DFT results

We ran MACE-MPA-0 (machine-learned potential) on barium strontium ruthenium oxide (BaSr2Ru3O9) (P4/mmm) (uniaxially strained by -3% along [100], zero transverse strain) and found that its strain energy per atom is 9.106 meV/atom and its uniaxial tensile stress (negative in compression) is -7.888 GPa.